Simulation summary

Task: estimate the ωB97M-V//ωB97X-D3(BJ) result for the gas-phase dissociation ZnCl2(PH3)⁺ (in loosely held pieces) → ZnCl(PH3)⁺ + Cl (remark: not checked against measurements; DFT may falsely share the charge between the ion's pieces).
Answer: dissociation energy at 0 K 1.14 eV

Q: What does ωB97M-V//ωB97X-D3(BJ) give for the gas-phase dissociation FeI(CO)4⁻ → Fe(CO)4 + I⁻ (remark: not checked against measurements; the double hybrid and the other functionals disagree; a ground state's spin is unsure)?
A: The dissociation energy at 0 K is 1.66 eV.

Q: What does ωB97M-V//ωB97X-D3(BJ) give for the gas-phase dissociation IrMe⁻ → Ir + CH3⁻ (remark: not checked against measurements)?
A: The dissociation energy at 0 K is 3.77 eV.

Q: What does ωB97M-V//ωB97X-D3(BJ) give for the gas-phase dissociation MoCl5(AsH3)⁺ (in loosely held pieces) → MoCl5 + AsH3⁺ (remark: not checked against measurements)?
A: The dissociation energy at 0 K is 2.20 eV.

Q: What does ωB97M-V//ωB97X-D3(BJ) give for the gas-phase dissociation Ta(NtBu)Br⁻ → TaBr + NtBu⁻ (remark: not checked against measurements; includes a large, rough spin-orbit shift; a ground state's spin is unsure)?
A: The dissociation energy at 0 K is 7.37 eV.

Task: estimate the ωB97M-V//ωB97X-D3(BJ) result for the gas-phase dissociation Rh(CO)(N2)⁻ → Rh(CO)⁻ + N2 (remark: not checked against measurements; unsure, as CCSD(T) disagrees).
Answer: dissociation energy at 0 K 1.00 eV

Task: estimate the ωB97M-V//ωB97X-D3(BJ) result for the fragmentation of gas-phase Sb(CF3)3⁺ to CF3⁺ and neutral Sb(CF3)2 (remark: not checked against measurements).
Answer: dissociation energy at 0 K 1.21 eV

Task: estimate the ωB97M-V//ωB97X-D3(BJ) result for the gas-phase dissociation Ta(NtBu)(NMe2)3⁻ → Ta(NtBu)(NMe2)2 + NMe2⁻ (remark: not checked against measurements; the ion is at best metastable).
Answer: dissociation energy at 0 K 3.20 eV

Q: What does ωB97M-V//ωB97X-D3(BJ) give for the gas-phase dissociation Zr(SiMe3)Cl3⁻ → ZrCl3 + SiMe3⁻ (remark: not checked against measurements)?
A: The dissociation energy at 0 K is 3.12 eV.

Q: What does ωB97M-V//ωB97X-D3(BJ) give for anion dissociation (PF5⁻ → PF4⁻ + F, gas phase) (remark: not checked against measurements)?
A: The dissociation energy at 0 K is 3.37 eV.

Task: estimate the ωB97M-V//ωB97X-D3(BJ) result for the gas-phase dissociation RuMeF2⁺ → RuMeF⁺ + F (remark: not checked against measurements; a ground state's spin is unsure).
Answer: dissociation energy at 0 K 3.33 eV

Task: estimate the ωB97M-V//ωB97X-D3(BJ) result for the gas-phase dissociation Ga(C5Me5)Me2⁺ (rearranged) → Ga(C5Me5)Me + CH3⁺ (remark: not checked against measurements).
Answer: dissociation energy at 0 K 6.00 eV

Q: What does ωB97M-V//ωB97X-D3(BJ) give for the gas-phase dissociation SnCp2⁺ (rearranged) → SnCp + Cp⁺ (remark: not checked against measurements)?
A: The dissociation energy at 0 K is 3.80 eV.

Task: estimate the ωB97M-V//ωB97X-D3(BJ) result for the gas-phase dissociation YI2(OH)⁺ (rearranged) → YI2 + OH⁺ (remark: not checked against measurements).
Answer: dissociation energy at 0 K 9.92 eV

Q: What does ωB97M-V//ωB97X-D3(BJ) give for the gas-phase dissociation ZrCl2(OiPr)⁻ → ZrCl2 + OiPr⁻ (remark: not checked against measurements)?
A: The dissociation energy at 0 K is 4.56 eV.

Task: estimate the ωB97M-V//ωB97X-D3(BJ) result for the gas-phase dissociation TaCl4(NC4H8)⁺ → TaCl4 + NC4H8⁺ (rearranged) (ligand: pyrrolidino) (remark: not checked against measurements).
Answer: dissociation energy at 0 K 0.09 eV

Task: estimate the ωB97M-V//ωB97X-D3(BJ) result for the gas-phase dissociation CF3CH=CF2⁻ → CF3CHCF⁻ + F (parent molecule: 1,1,3,3,3-pentafluoropropene) (remark: not checked against measurements).
Answer: dissociation energy at 0 K 3.11 eV

Q: What does ωB97M-V//ωB97X-D3(BJ) give for anion dissociation (WOS⁻ → WO⁻ + S, gas phase) (remark: not checked against measurements)?
A: The dissociation energy at 0 K is 5.99 eV.

Task: estimate the ωB97M-V//ωB97X-D3(BJ) result for the gas-phase dissociation ScBr⁺ → Sc + Br⁺ (remark: not checked against measurements; includes a large, rough spin-orbit shift).
Answer: dissociation energy at 0 K 9.03 eV

Task: estimate the ωB97M-V//ωB97X-D3(BJ) result for the gas-phase dissociation Si(O)MeCl⁺ → Si(O)Me + Cl⁺ (remark: not checked against measurements).
Answer: dissociation energy at 0 K 7.54 eV

Task: estimate the ωB97M-V//ωB97X-D3(BJ) result for the gas-phase dissociation Hnacnac⁺ → CH3NHCCHC(CH3)NCH3⁺ + CH3 (parent molecule: N,N'-dimethyl-2,4-pentanediimine (enamine)) (remark: not checked against measurements).
Answer: dissociation energy at 0 K 3.23 eV

Q: What does ωB97M-V//ωB97X-D3(BJ) give for the gas-phase dissociation SiF4(thf)⁻ (in loosely held pieces) → SiF4⁻ + THF (thf: tetrahydrofuran) (remark: not checked against measurements; the ion is at best metastable; a dipole-bound anion wouldn't show in this basis)?
A: The dissociation energy at 0 K is 0.34 eV.

Task: estimate the ωB97M-V//ωB97X-D3(BJ) result for the gas-phase dissociation Si(allyl)F3⁺ → SiF3 + allyl⁺ (remark: not checked against measurements).
Answer: dissociation energy at 0 K 2.22 eV

Q: What does ωB97M-V//ωB97X-D3(BJ) give for the reaction Y(SH)3⁺(g) → Y(SH)2⁺(g) + SH(g) (remark: not checked against measurements)?
A: The dissociation energy at 0 K is 1.50 eV.